Calculated properties

## SrYAg$_{2}$ [P4/mmm]
MS-B86bl results
ΔH$_{f}$: -0.31 eV/atom

## SnBi4Se7 [P-3m1]
LDA results
compression modulus: 49 GPa

## CoPdP [P4/nmm]
GGA-PBEsol results
remark: without LO-TO splitting
highest phonon wavenumber at q = 0 (without LO–TO splitting): 456 cm-1

## K$_{2}$CaZrS$_{4}$ [P2/m]
evGW0@r²SCAN results
calculated smallest valence-to-conduction band gap at the same k-point: 2.968 eV

## CsGeSbI$_{6}$ [P312], at 4 GPa
PBE0 results
remark: without LO-TO splitting
highest phonon wavenumber at q = 0 (without LO–TO splitting): 181 cm-1

## Mg2ZnCdTe4 [I-4]
r²SCAN results
static relative permittivity: 8.8

## GaAl2As2Sb [Imm2], +3.6% biaxial strain in the (010) plane
r²SCAN results
strain energy per atom: 27.87 meV per atom
average in-plane stress (tensile positive): 4.799 GPa

## TiW$_{4}$ [R-3m]
TM results
V/N: 15.8 Å³ per atom

## Na$_{6}$AgAuO$_{2}$ [P-6m2]
r²SCAN results
calculated smallest valence-to-conduction band gap at the same k-point: 0.895 eV

## Na$_{2}$CdBr$_{4}$ [Cmmm]
HSE06 results
calculated band gap E$_{g}$: 4.37 eV

## YNbSn [P4/nmm]
GGA-PBEsol results
remark: doubtful: the cell is unstable against strain in DFT
C11: 89.75 GPa
C12: 132.1 GPa
C13: 68.68 GPa
C33: 174.9 GPa
C44: 50.38 GPa

## LuScTa$_{2}$O$_{8}$ [C2], on the lattice of YLuTa2O8
WC results
calculated smallest valence-to-conduction band gap at the same k-point: 3.818 eV

## Nb$_{2}$W$_{3}$Al [R-3m], on the lattice of Nb2V3Al
HSE06 results
calculated band gap E$_{g}$: 0.00 eV

## BaAgCuSi [R3m]
PET-MAD-S 1.6 (machine-learned potential) results
wavenumber of the lowest-lying optical phonon at the Brillouin zone centre (negative if imaginary): 73.27 cm-1

## YLuNb$_{2}$O$_{8}$ [Cm]
GGA-PBEsol results
V/N: 14.9 Å³ per atom

## ZrRuSn [P-62m], on the lattice of ZrRuAl
HSE12 results
net magnetic moment μ: 0.08 Bohr magnetons per atom

## Pb3MoO6 [R-3]
r²SCAN results
electron band mass: 0.52 m₀

## Mg$_{3}$Cu$_{2}$In [P4/mmm], +1.5% biaxial strain in the (001) plane, other dimensions held
r²SCAN results
remark: doubtful: the k-mesh, or the interpolation on it, may be too coarse
strain energy per atom: 3.830 meV per atom
average in-plane stress (tensile positive): 1.922 GPa

## Ba6ZrTe3Se5 [Fmm2]
GGA-PBEsol results
harmonic mean of the directional hole effective masses: 0.506 m₀
G$_{Hill}$: 18.88 GPa
VRH-averaged elastic modulus E: 47.75 GPa
Voigt-Reuss-Hill Poisson ratio ν$_{VRH}$: 0.264
longitudinal wave speed c$_{L}$ in a polycrystal: 3.455 km/s

## Ba$_{3}$Sc$_{4}$O$_{9}$ [R-3]
HSE06 results
lattice parameter a: 5.781 Å
lattice parameter c: 23.78 Å
ρ: 5.325 g/cc
mean distance to the closest neighbouring atom: 2.192 Å

## TaPt [Cmcm], -1.5% biaxial strain in the (010) plane
GGA-PBEsol results
wavenumber of the lowest-lying optical phonon at the Brillouin zone centre (negative if imaginary): 89.90 cm-1

## Cs3K3BrCl2I3 [Cm]
r²SCAN results
mean high-frequency relative permittivity: 2.563
long-wavelength refractive index n$_{∞}$ averaged over polarisation directions: 1.601

## LuZnPO [R-3m], -1.6% uniaxial strain along [1-100]
r²SCAN results
remark: doubtful
static relative permittivity: 17.8

## La2GaSi2 [P4/mbm]
GGA-PBEsol results
V/N: 23.1 Å³ per atom

## MoN [P63/mmc], +1.5% uniaxial strain along [0001]
AM05 results
D(E) averaged from about 0.2 eV below to about 0.2 eV above E$_{F}$: 0.380 states/eV per atom
strain energy per atom: 4.810 meV per atom
uniaxial tensile stress (negative in compression): 10.68 GPa

## Zr4V3CrGe4 [C2/m]
r²SCAN results
wavenumber of the lowest-lying optical phonon at the Brillouin zone centre (negative if imaginary): 55.59 cm-1

## CaMgIn [P4/nmm], at 3 GPa
LDA (VWN) results
D(E) averaged from about 0.2 eV below to about 0.2 eV above E$_{F}$: 0.437 states/eV per atom

## GaAlAsN [R3m]
r²SCAN results
V/N: 16.3 Å³ per atom

## RbCsSe [P4/nmm]
AM05 results
electron band mass: 0.30 m₀

## BaSrNi$_{4}$ [Immm]
MACE-MPA-0 (machine-learned potential) results
remark: without LO-TO splitting
highest phonon wavenumber at q = 0 (without LO–TO splitting): 199 cm-1

## Ba$_{2}$ICl$_{3}$ [Cm]
HSE06 results
remark: doubtful: it includes the strain energy of another functional's geometry
ΔH$_{f}$: -2.52 eV/atom

## ZrTiV$_{2}$N$_{2}$ [Pm]
r²SCAN results
⟨d⟩ from the V site to its 3 NNs: 2.020 Å